DFT results

## substrate-free Hf0.5Zr0.5O2 film 2 cation layers thick, cut parallel to the (110) plane of the tetragonal P42/nmc crystal, indexed on a 3.6 × 3.6 × 5.2 Å cell, Hf and Zr in alternate planes, in-plane lattice relaxed, with areas as cut, bare
r2SCAN+rVV10 results
remark: not checked against measurements; the film left that phase as it relaxed, and what it became depends on the search
minor principal in-plane strain referenced to the bulk lattice, tension positive: -9.81 %
major principal in-plane strain referenced to the bulk lattice, tension positive: 8.48 %
energy released on relaxing the in-plane lattice parameters: 485.4 meV per cation